DFT results

Compound	Space group	Functional	Result
NaMoNF4	Cc	HSE06	theoretical least direct gap 4.03 eV
Li2GeSiO4	Cm	r²SCAN	density 2.49 g/cm³; energy above competing phases 132 meV/atom; cohesive energy 5.15 eV/atom
Ag3PbSeI3	R3m	r²SCAN	theoretical band gap 1.17 eV
GeP2	I-42m	r2SCAN+rVV10	hole mass in the heaviest direction 0.57 mₑ; holes' distance to the next band at their edge 0.63 eV; electrons' least distance to the next band, among the states near their edge 0.61 eV; holes' least distance to the next band, among the states near their edge 0.37 eV; limited density-of-states mass of the electrons 1.02 mₑ
Sr3As10P4	P21/c	HSE06	theoretical band gap 1.88 eV
BaAg2As2	I4/mmm	r²SCAN	width of the hyperbolic range of photon energy 0.00 eV; chroma C* 6; lightness L* 72; redness a* 0.00; yellowness b* 6; least plasma energy over polarisations 2.27 eV
La2RhBi4	P-4m2	anisotropic Eliashberg theory in r2SCAN	superconducting temperature by anisotropic Eliashberg theory in r2SCAN 7.1 K
AcSbTe	Cmce	rev-vdW-DF2	formation energy -1.29 eV per atom